At the r2SCAN level, the recoil ejection of HfF2 from the surface of HfO<sub>2</sub>(-111) (monoclinic), bare then modified, O ⟶ 2 F at 0.8 nm⁻² (kick along the outward normal to the group HfF2 as a whole with ligands that it shared with its neighbours, which has 5 Hf-O and 3 F-Hf bonds to the surface and whose Hf lies 1.23 Å below the highest atom, 1.31 nm² cell at 0 K) (remark: not checked against measurements) shows an unrelaxed removal energy of neutral HfF<sub>2</sub> (all atoms fixed) of 21.65 eV. At the RPBE on r²SCAN geometries level, the recoil ejection of SiH3 from the surface of H-terminated Si(111) (one H per surface Si) after addition of 3.5 HCl per nm² (kick along the outward normal to the group SiH3 as a whole, which has 1 Si-Si bond to the surface and whose Si lies 0.89 Å below the highest atom, 1.15 nm² cell at 0 K) (remark: the same calculation in r2SCAN missed its lab check on differences between elements' cohesive energies) shows an unrelaxed removal energy of neutral SiH<sub>3</sub> (all atoms fixed) of 2.70 eV.